Simulation summary

crystal & space group & system & method & remark & result \\
\hline
zinc-blende BeTe & - & Ir replacing Be, substitution level 1/27 & GGA-PBEsol & doubtful: the moment doesn't fit the electron count, so bands are partly filled on this k-mesh & net magnetic moment of the simulation cell (spin only) 1.25 Bohr magnetons; maximum atom-resolved spin moment 0.485 Bohr magnetons \\
zinc-blende ZnS & F-43m & Co replacing Zn, Co doping level: 25% & GGA-PBEsol & - & net magnetic moment of the simulation cell (spin only) 3 Bohr magnetons; maximum atom-resolved spin moment 2.128 Bohr magnetons \\
triclinic Ba$_{4}$PI$_{5}$ & P-1 & Se replacing I (site 3 of 3), substitution level 1/15 & r²SCAN+D3(BJ) & - & net magnetic moment of the simulation cell (spin only) 1 Bohr magnetons; maximum atom-resolved spin moment 0.705 Bohr magnetons \\
trigonal NiAl & P-3m1 & Ga replacing Al (next to 9 Al and 3 Ni), substitution level 1/27 & r²SCAN & doubtful: the cells may be in different spin or electronic states, so their differences needn't come from the stated change & net magnetic moment of the simulation cell (spin only) 12.1 Bohr magnetons \\
trigonal MnPbTeO$_{6}$ & P312 & neutral F interstitial, 27-atom supercell & r²SCAN+rVV10 & not the ground state & net magnetic moment of the simulation cell (spin only) 8 Bohr magnetons; maximum atom-resolved spin moment 2.567 Bohr magnetons \\
BaMo2F8 & Immm & neutral Cu interstitial, 33-atom cell & GGA-PBEsol & not the ground state & net magnetic moment of the simulation cell (spin only) 19 Bohr magnetons; maximum atom-resolved spin moment 2.162 Bohr magnetons \\
hexagonal KYO$_{2}$ & P6$_{3}$/mmc & neutral K vacancy, 32-atom supercell & AM05 & - & net magnetic moment of the simulation cell (spin only) 1.003 Bohr magnetons; maximum atom-resolved spin moment 0.067 Bohr magnetons \\
monoclinic Ba$_{2}$OsHO$_{6}$ & Cm & neutral O vacancy (site 4 of 5), 30-atom supercell & mTASK & not the ground state & net magnetic moment of the simulation cell (spin only) 4.999 Bohr magnetons; maximum atom-resolved spin moment 1.958 Bohr magnetons \\